First-principles data

| Formula | System | Functional | Shortest P-Co bond length between adsorbate and surface [Å] |
|---|---|---|---|
| PH3 on Co(0001)-(1×1)-H with H in fcc hollow sites | coverage 1.19 × 10¹⁴ cm⁻², molecular state | rev-vdW-DF2 | 2.21 |